DFT results

KLaO6TiZr (I-4, #82) was studied in HSE06 (remark: doubtful: it includes the strain energy of another functional's geometry), where its energy of mixing from KLaZr2O6 and KLaTi2O6 in the I-42m structure equals 9.535 meV/atom.